Computed values

beta-silicon nitride (P63/m, #176), complex formed by Si-site Mg and an interstitial H atom, charge -1 / DFT-r2SCAN / Bader atomic charge at a single Si site (distance to defect centre: 3.7 Å) 3.09 e / Bader atomic charge at a single Si site (distance to defect centre: 3.9 Å) 3.09 e
aqueous-phase [Mo(NH3)(OH)(H2O)4]2+, octahedral, quartet / B3LYP-D4/C-PCM with no outer waters / bond length r(O-H) at the H bearing the most positive charge 0.973 Å / zero point energy EZP 394.1 kJ/mol / coordination number of the Mo center 6
the gas-phase abstraction SiF4 + CH3 → SiF3 + CH3F / r2SCAN-D4//ωB97X-D3(BJ) (remark: the same calculation in ωB97M-V missed its lab check on activation energies) / enthalpic barrier at 298 K from infinitely separated reactants along the doublet reaction path 248.7 kJ/mol
amorphous hydrogenated silicon carbonitride (a-SiCN:H) containing 21 at.% hydrogen (Si46N32C26H28 model), one CH4 molecule / r2SCAN+rVV10 (remark: not checked against measurements; the glass is a bond-switching model; for the intact gas, which may also react with the glass; in some cells counted from a lower form of the glass) / E_sol (most stable site, vs. free gas, < 0 if bound, median of 5 cells) -0.33 eV / ZPE-corrected solution energy at the most stable site (relative to the free gas, negative if bound, median of 5 cells) -0.28 eV
CH2OH* → CHOH* + H* on Ir(211) / rev-vdW-DF2 (remark: not checked against measurements) / ΔE of reaction with adsorbates at infinite separation -0.55 eV
the transition state of the gas-phase addition MoO2Cl2 + NH3 → MoO(NH2)(OH)Cl2, singlet path / ωB97X-D3(BJ) / modulus of the imaginary frequency ω‡ 1196 cm-1 / Hirshfeld charge of the first reactant fragment -0.06 e
adsorbate-free Cu(111), band of the in-plane vibration of H bonded to three Cu (2 modes per cell) at the reacting site after the step EtSH → SEt* + H* (EtSH dissociates at a bond to H), 0.9 nm² cell / rev-vdW-DF2 (remark: such values missed their lab check in r2SCAN+rVV10; the product may have lower forms) / harmonic freq. (intensity-weighted avg.) 796 cm-1
tricarbonyl(2,3-dimethylbutadiene)ruthenium adsorbed on Si0.5Ge0.5(100)-(2×1), with one H on each dimer atom, coverage 0.82 per nm², intact / HSE06-D3//r2SCAN+rVV10 (remark: not checked against measurements; one random arrangement of the alloy) / adsorption energy E_ads (negative = exothermic) -0.71 eV
amorphous InGaZnO4 (a-InGaZnO4), O atom (bonded to 3 In and 1 Zn; 3.21 Å from the defect) at an O vacancy (charge 0; the missing O was bonded to 2 In, 1 Ga and 1 Zn; nearest metals In at 2.0 Å, In at 2.1 Å, Ga at 2.4 Å, Zn at 2.4 Å and In at 3.2 Å) / DFT-r2SCAN (remark: such values missed their lab check; a learned potential made the glass) / ¹⁷O NMR quadrupolar coupling parameter C_Q 1.45 MHz / η (EFG) 0.48
unimolecular decomposition of BFCl2(g) to BCl2(g) and F(g) / ωB97M-V//ωB97X-D3(BJ) (remark: not checked against measurements) / 0 K bond dissociation energy 7.17 eV
Al(CH3)Cl2* → Al(CH3)Cl* + Cl* on Ru(0001) / harmonic transition-state theory on r2SCAN+rVV10//rev-vdW-DF2 (remark: the same calculation in rev-vdW-DF2 missed its lab check on barriers; the path may not begin at the reactant's pose; no saddle, as the path falls straight to the products) / base-10 logarithm of the per-site reverse rate constant in s⁻¹ at 300 °C and unit coverages 10.2 / log10 of the reaction probability per incident gas molecule at 300 °C 0.0
tungsten hexachloride (R-3, #148) / optB88-vdW//rev-vdW-DF2 (remark: not checked against measurements; has imaginary modes) / Gibbs free energy of formation at 200 °C from solid W and Cl2 gas at 1 bar (harmonic approximation) -0.792 eV per atom / Gibbs free energy of formation at 300 °C from solid W and Cl2 gas at 1 bar (harmonic approximation) -0.729 eV per atom / Gibbs free energy of formation at 400 °C from solid W and Cl2 gas at 1 bar (harmonic approximation) -0.666 eV per atom
the gas-phase dissociative electron attachment e⁻ + InH3(NHMe2) → InH3⁻ + HNMe2 / r2SCAN-D4//ωB97X-D3(BJ) (remark: not checked against measurements) / thermochemical threshold at 0 K 0.26 eV
thermal ALD of RhSi on Si-terminated MnP-type RhSi(011) (axes b < a < c) from RhCl3, then SiH2Cl2, doses: 10 Pa for 2 s then 100 Pa for 10 s, with 5 s purges / a mean-field microkinetic model on r2SCAN+rVV10//rev-vdW-DF2 (worse than guessing on published processes) (remark: this model missed its lab check; growth from the precursor alone may be false; some by-products' volatility is assumed; saturation is unsure, as dense layers rebuild the surface; unlimited, CVD-like growth from an endless supply of gas, off the film's composition) / net Rh deposition per ALD cycle at 400 °C 1200 atoms/nm² / net Si deposition per ALD cycle at 400 °C 390 atoms/nm²
wurtzite Al0.75Sc0.25N containing 8.33 at.% boron relative to total cations, (0001) film at -1% biaxial strain, one quasi-random Al32Sc12B4N48 cell / DFT (LDA) (remark: the same calculation in r2SCAN+rVV10 missed its lab check) / εxx^∞ (x ⊥ c) 5.29 / high-frequency dielectric constant parallel to the c axis 5.51
isolated neutral Cs–Cs atom pair, lowest electronic state found, head-on collision, by centre-of-mass energy / scalar-relativistic CCSD(T) (remark: not checked against measurements) / internuclear separation at closest approach for E = 1 eV 2.965 Å / internuclear separation at closest approach for E = 3 eV 2.597 Å / internuclear separation at closest approach for E = 10 eV 2.184 Å / internuclear separation at closest approach for E = 30 eV 1.809 Å / internuclear separation at closest approach for E = 100 eV 1.404 Å / internuclear separation at closest approach for E = 300 eV 1.058 Å